Calculated properties

[r²SCAN] cubic RbKNaCuF6 (space group F-43m): magnetic moment per atom = 0.2 Bohr magnetons per atom
[AM05] YPd3Se4 (space group Pm-3n), neutral O interstitial, 32-atom cell (remark: doubtful): M_tot per cell = 0.461 Bohr magnetons, max. atomic spin moment ms = 0.269 Bohr magnetons
[OFR2] C15 NbCr2 (space group Fd-3m), Pd substituting for Cr, 1 in 16: near-Fermi-level density of states (DOS, window half-width ≈ 0.4 eV) = 1.116 states/eV per atom
[GGA-PBEsol] monoclinic Ta5Ru (space group C2/m): volume = 17 Å³ per atom
[r²SCAN] (110)-oriented tetragonal TaFe4Al3 surface (space group P4/mmm), thickness t = 4.1 Å: work function = 4.5 eV
[HISS] (100)-oriented tetragonal Fr2MgF4 surface (space group I4/mmm), thickness t = 6.3 Å: theoretical energy gap = 6.2 eV
[r2SCAN+rVV10] hexagonal Mg2RuIn (space group P63/mmc), Pb substitutional on In, 1/8 substitution: substitution energy = 0.4 eV
[GGA-PBEsol] monoclinic Mn2Fe3Co2Ni3 (space group Pm), neutral vacant Co site (next to 2 Co, 4 Fe, 4 Mn and 2 Ni), 30 atoms/cell (remark: doubtful): near-Fermi-level density of states (DOS, window half-width ≈ 0.4 eV) = 1.184 states/eV per atom, spin polarization near the Fermi level = -4.10 %, M_tot per cell = 28.95 Bohr magnetons, max. atomic spin moment ms = 2.396 Bohr magnetons
[r2SCAN+D3(BJ)-ATM] CdZn3S3Se (space group P3m1), Hg substituting for Cd (next to 4 S), 1 in 8: substitution energy = 1.2 eV
[GGA-PBEsol] CsNaPbF6 (space group P312), neutral F vacancy, 27-atom cell: M_tot per cell = 1 Bohr magnetons, max. atomic spin moment ms = 0.165 Bohr magnetons
[GGA-PBEsol] monoclinic MnCoNi6 (space group C2/m), neutral Co on the Mn site, 32 atoms/cell: near-Fermi-level density of states (DOS, window half-width ≈ 0.4 eV) = 1.332 states/eV per atom, spin polarization near the Fermi level = -44.86 %, M_tot per cell = 32.5 Bohr magnetons, max. atomic spin moment ms = 3.087 Bohr magnetons
[r²SCAN] orthorhombic HfSi2C3 (space group Imm2): CBM effective mass = 0.32 m_e
[HSE06] Ga3B5N4As4 (space group Cm), neutral As-on-B antisite (site 1 of 5), 32-atom cell, from the pure elements (remark: doubtful: it includes the strain energy of another functional's geometry): ΔEf = 3.5 eV
[HSE06] Cr3NAs (space group I4/mcm): theoretical energy gap = 0.0 eV
[r²SCAN] La2Rh2In (space group Cmce): mass density = 8.342 g/cm³, average distance from each atom to its closest neighbor = 2.769 angstrom, cell parameter a = 6.102 angstrom, lattice constant b = 10.76 angstrom, c-axis length = 7.259 angstrom, avg. distance from In to its 4 NNs = 2.714 angstrom
[r2SCAN+D3(BJ)-ATM] tetragonal Zr2PdH2 (space group I4/mmm): formation energy = -0.6 eV atom⁻¹
[r²SCAN] TaFeAs (space group Pnma), V substituting for Ta, 1 in 8: near-Fermi-level density of states (DOS, window half-width ≈ 0.4 eV) = 0.527 states/eV per atom
[r²SCAN] Ir7Rh3 (space group P-1): near-Fermi-level density of states (DOS, window half-width ≈ 0.4 eV) = 1.032 states/eV per atom
[r²SCAN] L12 Pt3Sn (space group Pm-3m), Si substituting for Sn, 12.5% Si: near-Fermi-level density of states (DOS, window half-width ≈ 0.4 eV) = 0.331 states/eV per atom
[PET-OMat-S (machine-learned potential)] cubic Mo12Co3Ir (space group Fm-3): shear modulus (VRH average) = 92.00 GPa, Young's modulus E in the Hill approximation = 246.2 GPa, highest Γ-point phonon frequency of the simulation cell = 284.8 cm-1, enthalpy of mixing ΔH_mix from the Pm-3n end members Mo3Ir and Mo3Co = -1.141 meV atom⁻¹, Hill-averaged Poisson ratio = 0.338, polycrystalline longitudinal sound velocity = 5.927 km/s
[r²SCAN] monoclinic Rb2Sr4Bi2O9F (space group Cm), distant dopant pair: minimum F–F separation = 5.909 angstrom
[PBEsol+DMFT] tetragonal Tl2CuNiF6 (space group P4/mmm), Pb substitutional on Tl, 1/6 substitution (remark: not the ground state; doubtful: the run may have ended in a false, metastable or unconverged electronic or spin state): maximum PM-phase persistent d-shell moment = 1.930 Bohr magnetons, largest instantaneous d-shell moment m_inst = 1.949 Bohr magnetons
[r²SCAN] In2Al4N3P3 (space group P1), Cd substituting for In (site 1 of 2), 1 in 4: cell parameter a = 3.454 angstrom, lattice constant b = 6.149 angstrom, c-axis length = 9.360 angstrom, avg. dopant–NN distance (4 neighbors) = 2.366 angstrom, ΔV_atom/V_atom = -1.638 %
[HSE06] (100)-oriented tetragonal K4H3F surface (space group I4/mmm), thickness t = 8.2 Å: theoretical direct band gap = 3.968 eV
[HISS] LaAgOSe (space group P4/nmm), (100) surface, 8.2 Å film: theoretical direct band gap = 2.109 eV
[r2SCAN+SOC] (001)-oriented tetragonal Y4ScAs5 surface (space group I4/m), thickness t = 8.5 Å: ionization potential = 3.9 eV
[PET-OMat-S (machine-learned potential)] hexagonal La2PdNiSb2 (space group P-6m2) (remark: without LO-TO splitting): ω_max(Γ) = 199 cm-1
[GGA-PBEsol] HfIrSn, (110) slab, thickness of about 9 Å, with substitution of the outermost Ir by Ru: work function = 4.1 eV
[r²SCAN] tetragonal TiPd (space group P4/mmm), Cu substitutional on Pd, 1/16 substitution: substitution energy = 1.0 eV
[r²SCAN] tetragonal EuCo2Si2 (space group I4/mmm): near-Fermi-level density of states (DOS, window half-width ≈ 0.4 eV) = 1.166 states/eV per atom, spin polarization near the Fermi level = 61.35 %, shear modulus (VRH average) = 88.59 GPa, Young's modulus E in the Hill approximation = 210.7 GPa, elastic constant C11 = 245.9 GPa, elastic constant C12 = 75.44 GPa
[r²SCAN] tetragonal Nb2Co2GaSb (space group I-42d) (remark: doubtful): CBM effective mass = 0.29 m_e
[HSE06] orthorhombic Ru2Ni (space group Cmcm), Co substitutional on Ni, 1/12 substitution (remark: doubtful: it includes the strain energy of another functional's geometry): substitution energy = 0.7 eV